First-principles data

Calculations on the recoil ejection of TiF from the surface of initially bare TiN(100), then modified (N replaced by 3 F: 1.4 per nm²) (kick along the outward normal to the group TiF as a whole, which has 4 Ti-N and 1 Ti-F bonds to the surface and whose Ti lies 1.79 Å below the highest atom, 0.71 nm² cell at 0 K, one trajectory after a recoil of 8.397 eV) with r2SCAN molecular dynamics yield a restoring force on TiF at 10.41 fs of 2.34 eV/Å, a restoring force on TiF at 22.28 fs of 3.57 eV/Å, a restoring force on TiF at 35.51 fs of 3.36 eV/Å, a restoring force on TiF at 50.51 fs of 2.66 eV/Å, a restoring force on TiF at 70.16 fs of 1.29 eV/Å and a restoring force on TiF at 92.61 fs of 0.89 eV/Å.